Crystal; Case; Functional; Remark; Optical permittivity perpendicular to c; Optical permittivity along c
Ge-doped wurtzite AlN with Ge on 6.25% of cation sites and charge-compensating vacancies on 2.08% of cation sites; stress-free, one quasi-random Al44Ge3N48 cell; r2SCAN+rVV10; this method missed its lab check; 4.27; 4.46
wurtzite-type Al0.75Sc0.25N with magnesium substituted on 8.33% and titanium on 8.33% of the cation sites; stress-free, one quasi-random Al28Sc12Ti4Mg4N48 cell; r2SCAN+rVV10; this method missed its lab check; 5.15; 5.48
Mg-substituted wurtzite ZnO (50% of all cation sites) with neighboring c-plane cation layers filled one by one; stress-free, Zn24Mg24O48 cell; LDA; the same calculation in r2SCAN+rVV10 missed its lab check; 3.80; 3.70
wurtzite Al0.75Sc0.25N with O on 6.25% of the anion sites and compensating vacancies on 2.08% of the cation sites; (0001) film at +2% biaxial strain, one quasi-random Al35Sc12N45O3 cell; r2SCAN+rVV10; this method missed its lab check; 4.70; 4.87
wurtzite GaN with Dy on 8.33% of the cation sites; stress-free, one quasi-random Ga44Dy4N48 cell; r2SCAN; the same calculation in r2SCAN+rVV10 missed its lab check; 5.60; 5.74
wurtzite Al0.67Sc0.33N with Mg on 12.5% of the cation sites and compensating vacancies on 4.17% of the N sites; stress-free, one quasi-random Al26Sc16Mg6N46 cell; r2SCAN; the same calculation in r2SCAN+rVV10 missed its lab check; 5.03; 5.40
wurtzite Al0.75Sc0.25N alloyed with Hf at 8.33% of the metal sites and C at 8.33% of the non-metal sites; stress-free, one quasi-random Al32Sc12Hf4C4N44 cell; r2SCAN+rVV10; this method missed its lab check; 5.29; 5.75
wurtzite GaN with B on 4.17% of the cation sites; (0001) film at 0% biaxial strain, one quasi-random Ga46B2N48 cell; PBEsol; the same calculation in r2SCAN+rVV10 missed its lab check; 5.83; 6.02
wurtzite GaN with 16.7% Gd on the cation sublattice; (0001) film at -2% biaxial strain, one quasi-random Ga40Gd8N48 cell; LDA; the same calculation in r2SCAN+rVV10 missed its lab check; 6.17; 6.39
wurtzite GaN with B on 2.08% of the cation sites; stress-free, one quasi-random Ga47BN48 cell; r2SCAN+rVV10; this method missed its lab check; 5.38; 5.54
wurtzite Ga0.75Sc0.25N with 16.7% Lu on the cation sublattice; stress-free, one quasi-random Ga28Sc12Lu8N48 cell; r2SCAN+rVV10; this method missed its lab check; 5.86; 6.03
wurtzite GaN with 33.3% Sc on the cation sublattice; stress-free, one quasi-random Ga32Sc16N48 cell; HSE06; the same calculation in r2SCAN+rVV10 missed its lab check; 5.36; 5.51
wurtzite-type AlN with zinc substituted on 16.7% and hafnium on 16.7% of the cation sites; (0001) film at +1% biaxial strain, one quasi-random Al32Zn8Hf8N48 cell; r2SCAN+rVV10; this method missed its lab check; 5.07; 5.29
wurtzite Al0.67Sc0.33N alloyed with Ca at 8.33% of the metal sites and O at 8.33% of the non-metal sites; stress-free, one quasi-random Al28Sc16Ca4N44O4 cell; LDA; the same calculation in r2SCAN+rVV10 missed its lab check; 5.34; 5.54
wurtzite Zn0.67Mg0.33O with Na on 4.17% of the cation sites and compensating vacancies on 2.08% of the O sites; stress-free, one quasi-random Zn30Mg16Na2O47 cell; LDA; the same calculation in r2SCAN+rVV10 missed its lab check; 3.95; 4.04
wurtzite-type AlN with calcium substituted on 8.33% and vanadium on 4.17% of the cation sites; stress-free, one quasi-random Al42Ca4V2N48 cell; LDA; the same calculation in r2SCAN+rVV10 missed its lab check; 4.98; 5.24
wurtzite AlN with 4.17% B on the cation sublattice; (0001) film at 0% biaxial strain, one quasi-random Al46B2N48 cell; r2SCAN+rVV10; this method missed its lab check; 4.23; 4.42
wurtzite GaN with 41.7% Sc on the cation sublattice; (0001) film at 0% biaxial strain, one quasi-random Ga28Sc20N48 cell; PBEsol; the same calculation in r2SCAN+rVV10 missed its lab check; 6.32; 6.56
wurtzite Al0.75Sc0.25N with Ca on 4.17% of the cation sites and Zr on 4.17% of the cation sites; stress-free, one quasi-random Al32Sc12Zr2Ca2N48 cell; r2SCAN+rVV10; this method missed its lab check; 5.01; 5.23
wurtzite GaN with B on 8.33% of the cation sites; (0001) film at -1% biaxial strain, one quasi-random Ga44B4N48 cell; r2SCAN; the same calculation in r2SCAN+rVV10 missed its lab check; 5.29; 5.55
Sc-substituted wurtzite AlN (16.7% of all cation sites) with neighboring c-plane cation layers filled one by one; stress-free, Al40Sc8N48 cell; r2SCAN; the same calculation in r2SCAN+rVV10 missed its lab check; 4.64; 4.71
wurtzite AlN with 16.7% La on the cation sublattice; (0001) film at -3% biaxial strain, one quasi-random Al40La8N48 cell; LDA; the same calculation in r2SCAN+rVV10 missed its lab check; 5.59; 5.80
wurtzite Al0.67Sc0.33N with 8.33% In on the cation sublattice; stress-free, one quasi-random Al28Sc16In4N48 cell; LDA; the same calculation in r2SCAN+rVV10 missed its lab check; 5.54; 5.86